Computed values

OsTi3Zr2 (11-20) (#166) by r²SCAN => E_surf 2.19 J m-2
FeCa5Si6O18 (#2) by r²SCAN => B_0 106 GPa
ZnPt4La2Si3 (#115) by r²SCAN+rVV10 => B_0 152 GPa
Ta2HfSe6 (#12) by r²SCAN+rVV10 => density 8.12 g/cm^3, signed distance to the hull of all other phases (positive above) 41 meV/atom, cohesive energy 5.50 eV atom⁻¹, DOS at the Fermi level 0.51 per eV per atom